Task: estimate the DFT-r2SCAN result for the (010) surface of Fe5Co3Al20 (Amm2).
Answer: E<sub>vac</sub> − E<sub>F</sub> 4.24 eV

Q: What does DFT-r2SCAN give for the (100) Mn<sub>2</sub>CoGa surface (No. 123)?
A: The surface energy γ is 1.87 J m-2.